Compound & Case & Theory & Remark & Result \\
\hline
gaseous Mo(NtBu)(NH2) & name: amido(tert-butylimido)molybdenum & PBE0-D3(BJ)//ωB97X-D3(BJ) & not checked against measurements & vertical IE 7.28 eV; adiabatic ionisation energy 6.52 eV; electron affinity (vertical) 0.51 eV; adiabatic electron affinity (EA_a) 0.59 eV; vertical electron detachment energy of the anion 0.59 eV \\
the gas-phase ion-pair formation e⁻ + Zr(O)H → ZrO⁺ + H⁻ + e⁻ & - & B2GP-PLYP-D3(BJ)//ωB97X-D3(BJ) & not checked against measurements & 0 K thermochemical limit for the reaction 8.95 eV \\